CoRh4ZnGa2 (space group P4/mmm) was studied in r²SCAN, where its average QTAIM charge of Co equals 0.52 e, its average QTAIM charge of Rh equals -0.57 e, its average QTAIM charge of Zn equals 0.51 e and its average QTAIM charge of Ga equals 0.62 e.
YNi3ZnB (space group P6/mmm) was studied in r²SCAN, where its average QTAIM charge of Y equals 1.69 e, its average QTAIM charge of Ni equals -0.40 e, its average QTAIM charge of Zn equals -0.14 e and its average QTAIM charge of B equals -0.34 e.
Within r²SCAN, Ca2Pt4CuAl3 (space group No. 115) is found to have an average QTAIM charge of Ca of 1.44 e, an average QTAIM charge of Pt of -2.14 e, an average QTAIM charge of Cu of 0.04 e and an average QTAIM charge of Al of 1.88 e.
Within r²SCAN, PbHfSi2O7 (space group No. 5) is found to have an average QTAIM charge of Pb of 1.49 e, an average QTAIM charge of Hf of 2.79 e, an average QTAIM charge of Si of 3.32 e and an average QTAIM charge of O of -1.56 e.
super-Cmcm indium monoantimonide was studied in r²SCAN+rVV10, where its average QTAIM charge of In equals 0.42 e and its average QTAIM charge of Sb equals -0.42 e.
Within r²SCAN+rVV10, CoHf6Br15 (space group No. 229) is found to have an average QTAIM charge of Co of -2.48 e, an average QTAIM charge of Hf of 1.98 e and an average QTAIM charge of Br of -0.63 e.
Within r²SCAN, Sc4Pt2In (space group No. 194) is found to have an average QTAIM charge of Sc of 1.52 e, an average QTAIM charge of Pt of -2.17 e and an average QTAIM charge of In of -1.76 e.
C30H30Er2N2O16 (space group No. 2) was studied in r²SCAN+rVV10, where its average QTAIM charge of N equals -1.31 e, its average QTAIM charge of H equals 0.15 e, its average QTAIM charge of Er equals 2.30 e, its average QTAIM charge of C equals 0.46 e and its average QTAIM charge of O equals -1.28 e.
Within r²SCAN, Sr2CuAg3Sn4 (space group No. 115) is found to have an average QTAIM charge of Sr of 1.42 e, an average QTAIM charge of Cu of -0.29 e, an average QTAIM charge of Ag of -0.60 e and an average QTAIM charge of Sn of -0.19 e.
Within r²SCAN, Fe3Co3Ni2 (space group No. 71) is found to have an average QTAIM charge of Fe of 0.31 e, an average QTAIM charge of Co of -0.17 e and an average QTAIM charge of Ni of -0.22 e.
Cs2Ag2BaI6 (space group No. 12) was studied in r²SCAN+rVV10, where its average QTAIM charge of Cs equals 0.85 e, its average QTAIM charge of Ag equals 0.32 e, its average QTAIM charge of Ba equals 1.49 e and its average QTAIM charge of I equals -0.64 e.
Os2B3 (space group No. 194) was studied in r²SCAN, where its average QTAIM charge of Os equals 0.05 e and its average QTAIM charge of B equals -0.03 e.
LaZrSbO6 (space group No. 163) was studied in r²SCAN, where its average QTAIM charge of La equals 2.30 e, its average QTAIM charge of Zr equals 2.67 e, its average QTAIM charge of Sb equals 3.06 e and its average QTAIM charge of O equals -1.34 e.
La3NSe2 (space group No. 15) was studied in r²SCAN+rVV10, where its average QTAIM charge of La equals 1.56 e, its average QTAIM charge of N equals -1.87 e and its average QTAIM charge of Se equals -1.41 e.
Within r²SCAN+rVV10, Ba4RhAsBr2 (space group No. 10) is found to have an average QTAIM charge of Ba of 1.28 e, an average QTAIM charge of Rh of -1.61 e, an average QTAIM charge of As of -1.81 e and an average QTAIM charge of Br of -0.85 e.
Within r²SCAN, Mg8Zn2In (space group No. 71) is found to have an average QTAIM charge of Mg of 1.32 e, an average QTAIM charge of Zn of -3.40 e and an average QTAIM charge of In of -3.77 e.